Simulation summary

Y₅CuIn₄ (P4/mmm)
functional: r2SCAN
electrons per atom (filled shells, In 5p): 2.3
band centre from the Fermi level (filled shells, In 5p): -2.17 eV

Fe₅B₃ (I4/mcm)
functional: r2SCAN
plasma frequency: 4.28 eV
rms Fermi velocity: 3.71 ×10⁵ m/s
resistivity times mean free path: 10.9 ×10⁻¹⁶ Ω m²
lowest plasma frequency: 4.03 eV
highest plasma frequency: 4.40 eV
resistivity times mean free path along best axis: 10.3 ×10⁻¹⁶ Ω m²

Li₄Mn₃Sb(PO₄)₄ (P1)
functional: r2SCAN+U
electrons per atom (filled shells, P 3p): 1.1
band centre from the valence band top (filled shells, P 3p): -7.01 eV
electrons per atom (filled shells, O 2p): 5.1
band centre from the valence band top (filled shells, O 2p): -4.78 eV

La₃RhIr (C2/m)
functional: r2SCAN
colour CIELAB (L*): 73
colour CIELAB (a*): 1
colour CIELAB (b*): -2
colour CIELAB (C*): 3

CsGdO₂ (R-3m)
functional: r2SCAN
quadrupole coupling size (Gd): 647 MHz
highest NQR line (Gd): 324 MHz
field gradient Vzz (O): 0.189 ×10²¹ V/m²
field gradient's asymmetry (O): 0.06
quadrupole coupling size (O): 0.117 MHz
highest NQR line (O): 0.035 MHz

Cu2AuSi (Pmmm)
functional: r2SCAN
permittivity at 633 nm (ε1): -15
permittivity at 633 nm (ε2): 16

K₃LaSm₂S₆ (C2/m)
functional: r2SCAN+rVV10
hole mass (along a): 0.81 m_e
hole mass (along b): 0.81 m_e
hole mass (normal to the ab plane): 3.6 m_e

Be₂GeSiP₄ (I-4)
functional: r2SCAN
elastic constant (C16): 0.3 GPa